Simulation summary

Compound & System & Functional & Remark & Result \\
\hline
amorphous SiO$_{2}$ with 4.1 OH per 100 Å² of surface & reaction OH* + Hhfac → hfac* + H2O (Hhfac = hexafluoroacetylacetone (enol)), 10 Pa gas pressure, 1.45 nm² cell & transition-state theory on r2SCAN+rVV10 & this method missed its lab check on sticking probabilities; one patch of a glass that a learned potential made; the slab has a lower form & log10 of the net rate per site in s⁻¹, ignoring competing reactions (150 °C) -6.2; log10 of the net rate per site in s⁻¹, ignoring competing reactions (250 °C) -5.7; log10 of the net rate per site in s⁻¹, ignoring competing reactions (350 °C) -5.4; log10 of the net rate per site in s⁻¹, ignoring competing reactions (450 °C) -5.1 \\
clean (0001) surface of ruthenium & reaction HfI4 → HfI3* + I* at a full inhibitor layer of butylphosphonic acid (bound by BuPO3H2 → PC4H10O3* + ½ H2; 5.7 per nm²), less one molecule per cell,, 10 Pa gas pressure, 1.57 nm² cell & transition-state theory on rev-vdW-DF2//r2SCAN+rVV10 & not checked against measurements; from a constrained structure, not a true saddle; includes a rearrangement of the surface; the inhibitors move aside, over an unknown barrier; the reference layer relaxed to a lower form; the top may be a constrained point on the way into the layer; with estimated vibrations & log10 of the net rate per site in s⁻¹, ignoring competing reactions (150 °C) -25.6; log10 of the net rate per site in s⁻¹, ignoring competing reactions (250 °C) -21.1; log10 of the net rate per site in s⁻¹, ignoring competing reactions (350 °C) -18.0 \\
a-Si$_{3}$N$_{4}$ with 4.3 NH$_{2}$/nm² and 4.3 NH/nm² & reaction N-H* + MoOF4 → N-MoOF3* + HF at a full inhibitor layer of acetylacetone (enol) (bound by Hacac + NH2* → C5H7O2* + NH3; 3.4 per nm²), 10 Pa gas pressure, 1.16 nm² cell & transition-state theory on HSE06-D3(BJ)//r2SCAN+rVV10 & not checked against measurements; from a constrained structure, not a true saddle; its edge-sharing tetrahedra may be unusually reactive; one patch of a glass that a learned potential made; the slab has a lower form; with estimated vibrations & log10 of the net rate per site in s⁻¹, ignoring competing reactions (250 °C) -6.2; log10 of the net rate per site in s⁻¹, ignoring competing reactions (400 °C) -4.5; log10 of the net rate per site in s⁻¹, ignoring competing reactions (550 °C) -3.4 \\